First-principles data

With LDA, we obtain for a neutral Zr vacancy (4-fold site) in Zr4GaC2 (space group Cmcm) (42-atom cell) an electronic DOS in a window of about ±0.4 eV centered on the Fermi energy of 0.545 states/eV per atom.

With rVV10, we obtain for 1T-VS2 (space group P-3m1) an electronic DOS in a window of about ±0.4 eV centered on the Fermi energy of 0.631 states/eV per atom, a spin polarization around the Fermi energy of 9.89 % and a largest local magnetic moment (spin contribution) of 0.561 μ_B.